Computed values

Within DFT (r2SCAN), the (P$_\text{N}$ + V$_\text{N}$) complex in GaN (charge +1, C1 symmetry, atom: the defect's P, with 4 Ga as neighbours) is found to have an on-site force constant (stiffest axis, with all other atoms held) of 22.2 eV/Å², an on-site force constant (middle axis, with all other atoms held) of 21.5 eV/Å² and an on-site force constant (softest axis, with all other atoms held) of 18.9 eV/Å².
Within DFT (r2SCAN), a Ga atom (bonded to 4 O; 3.56 Å from the defect) at an O vacancy holding one H (charge -1; as H on metal; the missing O was bonded to 2 Ga and 1 Zn; nearest metals Ga at 1.5 Å, Ga at 1.7 Å, Zn at 2.3 Å, Ga at 3.2 Å and Ga at 3.3 Å) in amorphous multicomponent oxide with In, Ga and Zn cations in a mole ratio of 1:3:2 (remark: such values missed their lab check; a learned potential made the glass; metals trap two of the electrons, and in HSE06 such forms are almost never as stable as charge +1) is found to have a quadrupole coupling C_Q of ⁷¹Ga of -8.0 MHz and a field-gradient asymmetry η of 0.66.